Calculated properties

diopside (CaMgSi2O6) (space group C2/c); r²SCAN+rVV10; formation energy from the elements: -3.25 eV atom⁻¹ [experiment: formation enthalpy -3200.6 kJ/mol (diopside, 298 K, assessed for consistency with phase equilibria)]
stannite CuZn2GaS4; HSE06 hybrid DFT; calculated minimum direct band gap: 2.69 eV
orthorhombic Mg3Pt3Zn2 (space group Immm), temperature: 1600; PET-MAD; CTE anisotropy Δα (max − min over a, b and c) between 300 K and 1600 K, from MD using a universal MLIP: 41.7 ×10⁻⁶ K⁻¹
triclinic ReTe2 (space group P-1); the study of doping limits (r²SCAN+rVV10, against HSE06's band edges); n-type doping limit below the conduction band minimum: -0.45 eV; E_pin(p-type) − E_VBM: -1.01 eV; lower of the two doping limits, each measured into the gap from its band edge: -1.01 eV
monoclinic Mg4SiS6 (space group Cc); HSE06 hybrid DFT; calculated minimum direct band gap: 3.82 eV; density: 2.22 g/cm^3; E_hull (compound itself excluded from the hull): 38 meV per atom
monoclinic Ta2Te (space group P21/m); r2SCAN meta-GGA; formation energy from the elements: 0.00 eV atom⁻¹
3R-CuAlO2, (01-12) surface plane; r²SCAN+rVV10; E_surf: 1.31 J/m²
MgPd8Sb2 (space group P4/mmm); r2SCAN meta-GGA; average volume per atom: 16.8 Å³/atom
orthorhombic V3C2 (space group Cmcm); r2SCAN meta-GGA; density: 6.06 g/cm^3; E_hull (compound itself excluded from the hull): 29 meV per atom; cohesive energy: 6.43 eV atom⁻¹; total DOS at the Fermi energy: 0.45 per eV per atom
Sr3Ca4PbCo4(PO4)8 (space group P1); r²SCAN+U; incompressibility: 82 GPa
sphalerite ZnTe, (110) surface plane; r2SCAN meta-GGA; E_surf: 0.32 J/m² [experiment: surface energy 0.56 J/m² ((110) face, fracture energy, fracture experiments)]
CuMg2GaSe4 (space group I-42m), neutral Cu vacancy; r2SCAN meta-GGA; change in net magnetic moment per vacancy: 0.00 μ_B
suolunite (Ca2Si2O5(OH)2·H2O) (space group Fdd2), (110) surface; r2SCAN meta-GGA; E_surf: 0.69 J/m²
YInTe3 (space group Cmc21); HSE06 hybrid DFT; calculated Eg: 1.44 eV
cubic HfZr3O (space group Pm-3m); r2SCAN meta-GGA; calculated Eg: 0.00 eV
scheelite-type AgTcO4 (space group I41/a); HSE06 hybrid DFT; calculated minimum direct band gap: 2.76 eV; calculated band gap with SOC: 2.50 eV
tetragonal TiNbIr2 (space group P4/mmm); r2SCAN meta-GGA; formation energy from the elements: -0.80 eV atom⁻¹
monoclinic Be2Ge2As3P (space group C2); DD-RSH-CAM with spin-orbit coupling; offset of the lowest direct gap above the band gap calculated with DD-RSH-CAM: 0.33 eV
triclinic BiZrO4 (space group P-1), (01-1) surface plane; G0W0@r²SCAN, with the vacuum from r²SCAN; G0W0 electron affinity of the most stable surface: 4.45 eV; ionisation potential of the most stable crystal face from one-shot GW: 6.94 eV
W3Cr (space group Fm-3m); r2SCAN meta-GGA; maximum local magnetic moment: 0.50 μ_B; saturation magnetisation μ_0M_s: 0.05 T; magnitude of the spin polarization at the Fermi level: 23 %; magnetic energy difference ΔE = E_other − EFM (lowest-energy other order): 8 meV per magnetic atom
monoclinic Fe3CrV4O16 (space group P2/m), neutral v_V defect; r²SCAN+U; change in net magnetic moment per vacancy: 1 μ_B
monoclinic Zn7BeTe8O32 (space group C2); r²SCANh; net magnetization: 0.00 μ_B/atom
BiTe (space group P-3m1), (0001) surface; DFT-LDA; E_surf: 0.16 J/m²
trigonal Cs3LaV2O8 (space group P-3m1); r2SCAN meta-GGA; net magnetization: 0.00 μ_B/atom